According to r²SCAN on r²SCAN+rVV10 geometries, a Si atom (bonded to O and 3 C) of intact adsorbed SiMe3(OEt) on bare Ru(0001) (coverage 0.99 per nm²) (remark: at best metastable, as a reacted form is lower) has a Bader charge on Si in the ground state of 2.89 e.

At the HSE06 level, O-vacancy defect in a sandwich of Ru(0001), amorphous HfO2 and Ru(0001) (in a-HfO2, 3.3 Å from the outermost atomic plane of the electrode at interface 2, coordinated by 3 Hf, 10.5×10¹³ cm⁻²) (remark: one site in one model; run without spin; not checked against measurements) shows an E_f(EF,electrode) relative to molecular O2 of 4.17 eV, a scavenging energy for moving this site's O to an interstitial site inside the electrode (negative = favourable) of 5.25 eV and an E(O moved to nearer interface) − E(O at this site) of 1.13 eV.